Calculated properties

| crystal | symmetry | case | theory | result |
|---|---|---|---|---|
| Pt₃Al | Pm3̄m | biaxial ε_∥ = -2%, (111) plane | HSEsol | electronic density of states near the Fermi level (within about 0.2 eV) 0.478 states/eV per atom; average electron speed at the Fermi level 5.415 10⁵ m/s |
| Ta₄Pd | I4/m | - | HISS | electronic density of states near the Fermi level (within about 0.2 eV) 0.607 states/eV per atom |
| Y2NBi | P4/nmm | +4.5% shear strain between [100] and [001] | GGA-PBEsol | electronic density of states near the Fermi level (within about 0.2 eV) 0.115 states/eV per atom; ΔE vs. the undeformed cell 3.039 meV/atom; stress in shear 0.946 GPa |
| LaRhNiSnSb | P4/nmm | - | r²SCAN | electronic density of states near the Fermi level (within about 0.2 eV) 0.622 states/eV per atom |
| SbAl₄PAs₄ | Imm2 | P = 8 GPa | r²SCAN | electronic density of states near the Fermi level (within about 0.2 eV) 0.283 states/eV per atom |
| ScTe | P63/mmc | - | HSE | electronic density of states near the Fermi level (within about 0.2 eV) 0.407 states/eV per atom |
| VMnFeGa | F4̄3m | - | WC | electronic density of states near the Fermi level (within about 0.2 eV) 0.667 states/eV per atom; average electron speed at the Fermi level 1.954 10⁵ m/s; DOS spin polarization near E_F -85.77 %; maximum atom-resolved spin moment 0.805 μB |
| Ag₃In | I4/mmm | +1.6% uniaxial deformation along [001], cell otherwise fixed | r²SCAN | electronic density of states near the Fermi level (within about 0.2 eV) 0.289 states/eV per atom; average electron speed at the Fermi level 12.94 10⁵ m/s; ΔE vs. the undeformed cell 1.553 meV/atom; applied uniaxial stress (σ > 0 for tension) 1.595 GPa |